Computed values

When gaseous AuCl (name: gold monochloride) is calculated with CCSD(T)//ωB97X-D3(BJ) (remark: not checked against measurements; includes a large, rough spin-orbit shift), the VIE is 10.39 eV and the adiabatic IE is 10.39 eV. We ran PBE0-D3(BJ)//ωB97X-D3(BJ) on gaseous GeMe3(OPh) (name: trimethyl(phenoxy)germane) (remark: not checked against measurements) and found that its VIE is 8.14 eV and its adiabatic IE is 7.42 eV. We ran CCSD(T)//ωB97X-D3(BJ) on gaseous RuF2(NH2) (name: amidodifluororuthenium) (remark: not checked against measurements; a ground state's spin is unsure; spin-contaminated) and found that its VIE is 9.04 eV, its adiabatic IE is 8.81 eV and its vertical electron affinity is 1.43 eV. When gaseous AlMe2(StBu) (name: (tert-butanethiolato)dimethylaluminium) is calculated with r2SCAN-D4//ωB97X-D3(BJ) (remark: not checked against measurements), the VIE is 8.62 eV, the adiabatic IE is 8.06 eV, the AEA is 0.32 eV and the vertical photodetachment energy of the anion is 1.25 eV. We ran CCSD(T)//ωB97X-D3(BJ) on gaseous TeMe2 (name: dimethyltellurium) (remark: not checked against measurements) and found that its VIE is 7.85 eV and its adiabatic IE is 7.83 eV. When gaseous SnCl2(CO) (name: carbonyldichlorotin) is calculated with ωB97M-V//ωB97X-D3(BJ) (remark: not checked against measurements), the VIE is 9.87 eV, the adiabatic IE is 9.45 eV, the vertical electron affinity is 0.76 eV, the EA (adiabatic, anion made up of loosely associated fragments) is 1.53 eV and the VDE (anion optimizes to a loose complex of fragments) is 1.81 eV. We ran r2SCAN-D4//ωB97X-D3(BJ) on gaseous RuF(CO)2 (name: dicarbonylfluororuthenium) (remark: not checked against measurements) and found that its VIE is 9.85 eV, its vertical electron affinity is 2.30 eV, its AEA is 2.54 eV and its vertical photodetachment energy of the anion is 2.66 eV. When gaseous COCl2 (name: carbonyl chloride) is calculated with ωB97M-V//ωB97X-D3(BJ), the VIE is 11.77 eV and the adiabatic IE is 11.39 eV. We ran CCSD(T)//ωB97X-D3(BJ) on gaseous Ga(allyl)Me (name: (allyl)(methyl)gallium) (remark: not checked against measurements) and found that its VIE is 6.86 eV, its adiabatic IE is 5.94 eV, its vertical electron affinity is 0.93 eV, its AEA is 1.35 eV and its vertical photodetachment energy of the anion is 1.67 eV. We ran PBE0-D3(BJ)//ωB97X-D3(BJ) on gaseous GaF2 (name: gallium difluoride) (remark: not checked against measurements) and found that its VIE is 10.54 eV, its adiabatic IE is 9.30 eV, its vertical electron affinity is 2.36 eV, its AEA is 2.79 eV and its vertical photodetachment energy of the anion is 3.21 eV. When gaseous Mo(C2H4)(CO)4 (name: tetracarbonyl(ethylene)molybdenum) is calculated with ωB97M-V//ωB97X-D3(BJ) (remark: not checked against measurements), the VIE is 7.76 eV, the vertical electron affinity is 0.98 eV, the AEA is 1.45 eV and the vertical photodetachment energy of the anion is 1.96 eV. We ran PBE0-D3(BJ)//ωB97X-D3(BJ) on gaseous MoI4 (name: molybdenum tetraiodide) (remark: not checked against measurements) and found that its VIE is 7.87 eV, its adiabatic IE is 7.92 eV and its AEA is 2.98 eV. We ran r2SCAN-D4//ωB97X-D3(BJ) on gaseous SOF4 (name: thionyl tetrafluoride) (remark: not checked against measurements) and found that its VIE is 12.86 eV, its adiabatic IE is 11.93 eV and its vertical photodetachment energy of the anion is 4.36 eV. When gaseous nBuSH (name: 1-butanethiol) is calculated with B2GP-PLYP-D3(BJ)//ωB97X-D3(BJ), the VIE is 9.06 eV and the adiabatic IE is 8.92 eV. When gaseous AlCl2(NEtMe) (name: dichloro(ethylmethylamido)aluminium) is calculated with ωB97M-V//ωB97X-D3(BJ), the VIE is 8.77 eV. When gaseous ZrCpMe3 (name: (cyclopentadienyl)trimethylzirconium) is calculated with r2SCAN-D4//ωB97X-D3(BJ) (remark: not checked against measurements), the VIE is 8.29 eV, the adiabatic IE is 7.92 eV, the AEA is 0.11 eV and the vertical photodetachment energy of the anion is 0.65 eV.